Task: estimate the r2SCAN result for Sc3Ru2In3 [P-62m].
Answer: states at the Fermi level 0.72 per eV per atom

Q: What does r2SCAN shifted to the HSE06 gap give for Ba2Ag5BiS6 [C2/m]?
A: The refractive index at 589 nm (at 26° from a) is 2.89, the refractive index at 589 nm (along b) is 2.93 and the refractive index at 589 nm (at 31° from c) is 3.21.